Simulation summary

With r2SCAN+rVV10, we obtain for one Y atom on free-standing monolayer 1H-MoS2 with two S vacancies, one in each face and as close as they can be (where it lands) a Bader partial charge of yttrium of 1.60 e, an atomic moment of yttrium by Hirshfeld analysis of 0.24 Bohr magnetons, a net spin moment of 1 Bohr magnetons, a shortest yttrium–molybdenum distance of 2.88 Å and a shortest yttrium–sulfur distance of 2.92 Å.

With r2SCAN on r2SCAN+rVV10 geometries, we obtain for a surface Y atom (bonded to 6 O, and to Cl of the adsorbate; 1.2 Å below the adsorbate-free surface's top heavy atom) beside the adsorbed product of the step O-H* + HfCl4 → O-HfCl3* + HCl on hydroxylated bixbyite Y2O3(111), with 3.1 bridging OH per nm² (coverage 0.52 per nm²) (remark: the product may have lower forms) a ground-state Bader charge of Y of 2.24 e and a Bader charge on core-ionised Y, counting the hole's positive charge of 2.55 e.

Calculations on Y on W's site at the coherent twin boundary on (112) in W (Im-3m) with DFT-r2SCAN yield a Bader charge on Y at the site closest to the fault plane of 1.34 e, a d_min(Y–X) at the site nearest the fault plane, X = any neighboring atom of 2.837 Å, a Bader charge of Y far from the fault of 1.29 e, a distance between Y and its closest neighboring atom, far from the fault of 2.812 Å and a relaxation volume at a bulk-like site far from the fault plane of 6.9 Å3.

With DFT-r2SCAN, we obtain for yttrium interstitial in amorphous SiO2 (charge state +2, averaged over the lowest-energy site in each cell) (remark: a learned potential made the glass; charge or spin leaves the guest in some cells) a Bader partial charge of yttrium of 2.16 e and a net spin moment of 1 Bohr magnetons.

With DFT-r2SCAN, we obtain for yttrium interstitial in amorphous WN (atom relaxed after insertion at the largest voids, unweighted mean over sites) (remark: a learned potential made the glass) a Q_B(Y), relaxed site of 1.94 e, a Bader volume of Y at rest of 12.5 Å3, a magnetic moment of Y at rest (not at a saddle point) of 0.0 Bohr magnetons and a relaxed NN distance around Y of 2.25 Å.

Calculations on single Y atom on suspended single-layer 1H-MoSe2 with one V_Se in the top face (adsorbed from above) with r2SCAN+rVV10 yield a Bader partial charge of yttrium of 1.55 e, an atomic moment of yttrium by Hirshfeld analysis of 0.18 Bohr magnetons, a net spin moment of 1 Bohr magnetons, a shortest yttrium–molybdenum distance of 2.90 Å and a shortest yttrium–selenium distance of 3.05 Å.

With DFT-r2SCAN, we obtain for Y on Ti's site in amorphous Ti42C17N41 (mean over sites) (remark: a learned potential made the glass) a Bader partial charge of yttrium of 1.86 e, a V_Bader(Y) of 12.1 Å3, a local moment on the Y atom of 0.0 Bohr magnetons and a shortest interatomic distance from Y of 2.18 Å.

Calculations on single Y atom on Se-deficient freestanding monolayer 1T-HfSe2, one Se atom removed from the top surface (adsorption site on approach from below) with r2SCAN+rVV10 yield a Bader partial charge of yttrium of 1.66 e, a shortest yttrium–selenium distance of 2.62 Å and a shortest yttrium–hafnium distance of 3.46 Å.